Simulation summary

compound & space group & method & calculated E$_g$ [eV] \\
\hline
O$_9$Ta$_2$Te$_2$ & P2$_1$/c & DFT-r2SCAN & 3.77 \\